First-principles data

[r2SCAN ΔSCF on r2SCAN+rVV10 geometries] clean TiN(100) slab, surface Ti atom (bonded to 5 N, and to F of the adsorbate; 0.1 Å below the adsorbate-free surface's top heavy atom; one of 2 alike) beside intact adsorbed BF3, coverage 0.86 × 10¹⁴ cm⁻² (remark: its lab check passed, but had no case like this; its calibration, in a metal, may not carry over): Fermi-referenced Ti 2p3/2 XPS binding energy calibrated to a single measured peak = 454.87 eV
[PBEsol ΔSCF on r2SCAN+rVV10 geometries] pristine (001) facet of C54-type TiSi2, surface Ti atom (bonded to H and 8 Si; level with the adsorbate-free surface's top heavy atom) beside intact adsorbed AlEt3, coverage 0.64 × 10¹⁴ cm⁻² (remark: its lab check passed, but had no case like this; the thin slab distorts; the surface is metastable, as it has a lower form; its calibration, in a metal, may not carry over): Fermi-referenced Ti 2p3/2 XPS binding energy calibrated to a single measured peak = 453.82 eV